Calculated properties

When iron dissolved at low concentration in MoSiTc$_{2}$ (Fm-3m) is calculated with DFT (r2SCAN), the heat of solution of Fe on Tc's site is 0.79 eV, the heat of solution of Fe on Tc's site at saturation is 0.81 eV and the change of volume by one atom of Fe on Tc's site is -3.5 Å³.